Calculated properties

When the reaction SiH3N(CH3)2* → N(CH3)2* + SiH3* on Si/Ti-terminated C54-TiSi2(131) (axes a < b < c) is calculated with harmonic transition-state theory on RPBE//rev-vdW-DF2, the decadic logarithm of the forward rate coefficient in s⁻¹ at 200 °C is 12.0, the decadic logarithm of the forward rate coefficient in s⁻¹ at 300 °C is 12.2, the decadic logarithm of the forward rate coefficient in s⁻¹ at 400 °C is 12.3, the log10 of the reverse reaction rate per site in s⁻¹ at unit coverages and 300 °C is 4.2 and the log10 of the reactive sticking coefficient at 300 °C is -1.0. We ran PBE0-D3(BJ)//ωB97X-D3(BJ) on the gas-phase dissociative electron attachment e⁻ + In(NMe2)2 → In(NMe2) + NMe2⁻ (remark: not checked against measurements) and found that its 0 K thermochemical threshold energy is 0.19 eV. When the gas-phase reaction InCl2(OH) → InCl2 + OH is calculated with a collision-limit estimate on r2SCAN-D4//PBE0-D3(BJ) (remark: not checked against measurements), the log₁₀ of the upper-bound high-pressure-limit rate coefficient in s⁻¹ at 200 °C is -18.5, the log₁₀ of the upper-bound high-pressure-limit rate coefficient in s⁻¹ at 300 °C is -12.2 and the log₁₀ of the upper-bound high-pressure-limit rate coefficient in s⁻¹ at 400 °C is -7.8. When an intermediate minimum on the potential energy surface for the gas-phase ligand exchange Rh(CH2CHCH2)(CO)2 + BH3 → RhH(CO)2 + BH2CH2CHCH2 (singlet, with both the old and the new bonds) is calculated with ωB97X-D3(BJ), the S − S(separated reactants) at 298 K and 1 bar is -153.4 J/(mol K), the d(Rh–B) of the additional bond between the reactants is 2.30 angstrom, the MBO of the extra Rh–B bond between the two reactants is 0.29, the d(Rh–H) of the additional bond between the reactants is 2.06 angstrom, the MBO of the extra Rh–H bond between the two reactants is 0.15 and the sum of Hirshfeld charges on the atoms of the first reactant is 0.28 e.